First-principles data

Sr2IrTaO6 (Fm-3m, No. 225) | r2SCAN meta-GGA | theoretical smallest direct gap including spin–orbit coupling (SOC) 2.04 eV
MnNi2Rh (I-4m2, No. 119) | r2SCAN meta-GGA | highest spin moment in any atom-centred sphere 3.56 Bohr magnetons
Li4Mn3V(PO4)4 (Pm, No. 6) | r²SCAN+U | 2p orbital population per O atom (occupied states) 5.1 | occupied O 2p band center relative to the valence band maximum -5.79 eV
Na2AcAlH8 (P2/m, No. 10) | r2SCAN meta-GGA | mean atoms-in-molecules (AIM) basin volume for Na 8.9 Å³ | mean atoms-in-molecules (AIM) basin volume for Ac 24.9 Å³ | mean atoms-in-molecules (AIM) basin volume for Al 4.5 Å³ | mean atoms-in-molecules (AIM) basin volume for H 11.5 Å³